Simulation summary

crystal & symmetry & case & functional & result \\
\hline
BaMg9Al3 & P-1 & - & DFT-HSE06 & D(E) averaged from about 0.4 eV below to about 0.4 eV above EF 0.348 states/eV per atom \\
Nb6MoSn & Pm-3 & - & r2SCAN+D3(BJ) & D(E) averaged from about 0.4 eV below to about 0.4 eV above EF 0.684 states/eV per atom \\
Pb6S5 & #12 & Tl substitutional on Pb (site 2 of 2), substitution level 1/18 & DFT-PBEsol & D(E) averaged from about 0.4 eV below to about 0.4 eV above EF 0.218 states/eV per atom \\
PdAu9Ag2 & #123 & - & DFT (LDA) & D(E) averaged from about 0.4 eV below to about 0.4 eV above EF 0.291 states/eV per atom \\
Mg2TiPd9 & P4/mmm & W substituting for Ti, 1 in 4 & DFT-r2SCAN & D(E) averaged from about 0.4 eV below to about 0.4 eV above EF 0.754 states/eV per atom \\
TaMo4Se10 & #1 & - & HSE06+D3(BJ) & D(E) averaged from about 0.4 eV below to about 0.4 eV above EF 0.269 states/eV per atom \\
Hf2Cu2GeSiBi2 & P-4m2 & - & MS-PBEl & D(E) averaged from about 0.4 eV below to about 0.4 eV above EF 0.293 states/eV per atom \\
Hf2ZrRhAu2Al3 & #38 & Sc substitutional on Zr, substitution level 1/4 & r2SCAN+D3(BJ)-ATM & D(E) averaged from about 0.4 eV below to about 0.4 eV above EF 0.495 states/eV per atom \\
La2Y2O & #123 & neutral Y antisite on the La site, supercell of 30 atoms & DFT-HSE06 & D(E) averaged from about 0.4 eV below to about 0.4 eV above EF 0.792 states/eV per atom \\
Ba4Mg3Ag & #123 & - & r2SCAN+SOC & D(E) averaged from about 0.4 eV below to about 0.4 eV above EF 0.917 states/eV per atom \\
Fe7B3 & #186 & neutral B antisite on the Fe site (site 1 of 3), supercell of 40 atoms & DFT-HSE06 & D(E) averaged from about 0.4 eV below to about 0.4 eV above EF 0.271 states/eV per atom; spin polarisation of the electronic states near the Fermi level -27.89 %; net μ_spin per cell 67.12 μ_B; largest on-site spin moment 2.882 μ_B \\
Hf3Co2Au3 & #189 & Pt substitutional on Au, substitution level 1/9 & SOGGA & D(E) averaged from about 0.4 eV below to about 0.4 eV above EF 0.639 states/eV per atom \\
La2RuCo3 & P63/mmc & Ag substituting for Ru, 1 in 6 & DFT-r2SCAN & D(E) averaged from about 0.4 eV below to about 0.4 eV above EF 1.275 states/eV per atom \\
Ca4Au5In & #123 & - & DFT-PBEsol & D(E) averaged from about 0.4 eV below to about 0.4 eV above EF 0.529 states/eV per atom \\
Zr5C4N & #71 & - & OFR2 & D(E) averaged from about 0.4 eV below to about 0.4 eV above EF 0.173 states/eV per atom \\
SrCa3Mg & #221 & Sc substitutional on Sr, substitution level 1/6 & DFT-r2SCAN & D(E) averaged from about 0.4 eV below to about 0.4 eV above EF 1.014 states/eV per atom \\